Rb4CaBr6 (R-3c); r2SCAN+rVV10; Br quadrupolar coupling constant C_Q (absolute value): 30.9 MHz; frequency of the uppermost Br NQR line: 16.4 MHz
MgZn2Se3 (Cc); r²SCAN; electron DOS effective mass: 0.16 m_0; 300 K effective density of conduction-band states N_C: 1.6e+18 cm^-3; energy of the next conduction band above the lowest one: 1.15 eV; hole effective mass: 0.85 m_0; density-of-states mass m_d* for holes: 2.1 m_0; 300 K effective density of valence-band states N_V: 7.6e+19 cm^-3